Calculated properties

At the LAK level, neutral antisite tantalum on the niobium sublattice (Ta_Nb) in NbTaC₂ (R3̄m) (supercell of 32 atoms) shows a D(E) averaged from about 0.4 eV below to about 0.4 eV above EF of 0.319 states/eV per atom.
At the MS-PBEl level, AlInAsSb (Pmmn) shows a D(E) averaged from about 0.4 eV below to about 0.4 eV above EF of 0.381 states/eV per atom.